Calculated properties

Formula  System  Theory  Remark  O 1s BE shift (initial state only) vs. mean O BE of the defect-free film [eV]  Initial-state oxygen 1s core-electron binding energy minus that of the same atom without the defect [eV]
a-InGaO (In:Ga = 1:2)  O atom (bonded to 2 In and 2 Ga; to 1 In and 2 Ga without the defect; 2.84 Å from the defect) at interstitial H (charge -1; as H on metal; nearest metals Ga at 1.8 Å, In at 2.0 Å, In at 2.1 Å, Ga at 3.0 Å and Ga at 3.6 Å)  r2SCAN  not checked against measurements; a learned potential made the glass; usually not the lowest form at this charge; without the cell's charged background, about 0.2 eV higher per unit of positive charge; with the core hole its sign may differ  -0.51  0.16